Crystal & System & Functional & Remark & ΔEB(Ga 1s, initial state) with respect to the pristine-film Ga average [eV] & Initial-state contribution to the Ga 1s binding energy shift, referenced to the same atom with no defect present [eV] \\
\hline
amorphous InGaZnO4 of low density (5.24 g/cm³) & Ga atom (bonded to 4 O; 3.03 Å from the defect) at an O vacancy (charge 0; the missing O was bonded to 1 Ga and 2 Zn; nearest metals Ga at 1.6 Å, Zn at 1.7 Å, Zn at 2.1 Å, Zn at 2.9 Å and Ga at 3.0 Å) & DFT (r2SCAN) & not checked against measurements; a learned potential made the glass; includes a lasting rearrangement of the glass; with the core hole its sign may differ & -0.02 & 0.18 \\